Computed values

- CsCl-type LiHg (No. 221), substitutional silver impurity at the mercury site, 1 in 16: MACE-MPA-0 (machine-learned potential) substitution energy E<sub>sub</sub> 0.30 eV
- YInScAlO<sub>6</sub> (No. 146), substitutional tin impurity at the aluminum site, 1 in 4: r2SCAN+D3(BJ) (remark: doubtful: it includes the strain energy of another functional's geometry) substitution energy E<sub>sub</sub> 5.80 eV
- WGeSi (No. 107), substitutional indium impurity at the germanium site, 1 in 9: vdW-DF-C09 (remark: doubtful: it includes the strain energy of another functional's geometry) substitution energy E<sub>sub</sub> 1.31 eV
- Ir2Pd (I4/mmm), In substituting for Ir, 1 in 18: PW91 (remark: doubtful: it includes the strain energy of another functional's geometry) substitution energy E<sub>sub</sub> -0.05 eV